HSE06 predicts that the complex formed by a Cu interstitial and a Lu-on-Hf substitution in monoclinic HfO2 (charge -1, spin 1/2, about C1 symmetry, nucleus: Hf with 7 O at 2.03 to 2.28 Å, 4.31 Å from the atom with the most spin) (remark: hardly checked against measurements for such a metal; this charge is never the stable one; the orbital term is left out, and may be large; the isotropic part lacks core polarization) has an isotropic hyperfine coupling constant of ¹⁷⁷Hf of 41.2 MHz and a dipolar ¹⁷⁷Hf hyperfine coupling constant T (A∥ = a_iso + 2T) of 1.17 MHz.